First-principles data

PBEsol gives monoclinic Sn₃PbCl₈ (space group Cm, No. 8) a total (electronic + ionic) dielectric constant of 30.9.